{"compound": "As2 Nb1 Zr1", "space_group": "P6_3mc, No. 186", "method": "r²SCAN", "average volume per atom [A^3/atom]": 19.3}